LiTl3Cl4 [I-43m] / r2SCAN+rVV10 / ρ 5.95 g/cm³ / cohesion energy 3.14 eV per atom
RbF·H2O [Imm2] / r2SCAN+rVV10 / net spin moment 0.0 Bohr magnetons per atom
Li2IrSi3 [P63/mmc] / DFT (PBE) / cell volume per atom 14 Å3/atom
FeNdO5Sr2 [Ima2] / r2SCAN+U (remark: 4f moments left out) / net spin moment 0.0 Bohr magnetons per atom